Calculated properties

electron-impact cracking of SO(OH)2 gas to SO(OH)⁺ + OH + 2e⁻, parent molecule: sulfurous acid by r²SCAN-D4//ωB97X-D3(BJ) (remark: not checked against measurements) → thermochemical threshold at 0 K 11.89 eV
AlMe3 adsorbed on α-quartz SiO2(0001) with 9.7 F per nm², coverage 0.70 per nm², intact by HSE06-D3//r²SCAN+rVV10 (remark: not checked against measurements; counts from the monomer, though the vapour can be largely dimers; at best metastable, as a reacted form is lower in r2SCAN+rVV10) → adsorbate binding energy E_b (more negative = stronger binding) -0.46 eV
bare Ru(0001), (1-ethyl-1,4-cyclohexadiene)(ethylbenzene)ruthenium adsorbed on a full inhibitor layer of butanethiol (bound by BuSH → C4H9S* + ½ H2; 5.7 per nm²), 1.57 nm² cell by optB88-vdW//r²SCAN+rVV10 (remark: not checked against measurements) → molecular adsorption energy, E(surface + molecule) − E(surface) − E(molecule) -0.76 eV
melt-quenched amorphous InGaZnO4 (quench rate 3 K/ps), O atom (neighbours Zn at 1.92 Å (which has 4 O), Zn at 1.94 Å (4 O), Zn at 2.12 Å (4 O), In at 2.12 Å (5 O)), defect-free, quenched sample 4 by r²SCAN (remark: not checked against measurements; a learned potential made the glass) → initial-state O 1s core-level shift (CLS) from the mean O binding energy in the defect-free film 0.33 eV